Calculated properties

| compound | system | method | remark | result |
|---|---|---|---|---|
| reaction NH2* → NH* + H* on Mo(110) precovered with 7.1 NH per nm² | periodic surface cell of 1.12 square nanometres | RPBE//rev-vdW-DF2 | the layer rearranges into a higher form than its reference, and a lower one may exist; the layer has a lower arrangement that the search missed; the barrier may be too high, as the path starts above the reactants' lowest state; the layer rearranges into a lower form than its reference; the search may have missed a lower arrangement of the layer | E_a,rev (from separately adsorbed products) 1.10 eV |
| the reaction CH3OH* → CH3* + OH* on Rh(111) precovered with 9.9 CO per nm² | 1.01 nm² cell | RPBE//rev-vdW-DF2 | the barrier may be too high, as the path starts above the reactants' lowest state | E_a,rev (from separately adsorbed products) 1.32 eV; apparent activation energy relative to the gas-phase reactant 2.78 eV; transition-state energy relative to that on the clean surface, both referenced to the gas phase 0.81 eV |
| the reaction HCOOH* → CHOH* + O* on Ru(0001) precovered with 1.3 PhEt per nm² | 1.59 nm² cell, PhEt: ethylbenzene | r2SCAN+rVV10//rev-vdW-DF2 | the same calculation in rev-vdW-DF2 missed its lab check on clean surfaces' barriers; an adsorbed state may be short-lived | E_a,rev (from separately adsorbed products) 1.07 eV |
| reaction Si2H6* → 2 SiH3* on Si-terminated tetragonal MoSi2(112) precovered with 7.3 O per nm² | periodic surface cell of 1.24 square nanometres | RPBE//rev-vdW-DF2 | the surface itself rearranges; the layer rearranges into a lower form than its reference; the layer has a lower arrangement that the search missed; counts from the reactant's rearranged layer; may include a further rebuilding of the surface; DFT didn't follow the whole path | E_a,rev (from separately adsorbed products) 2.26 eV |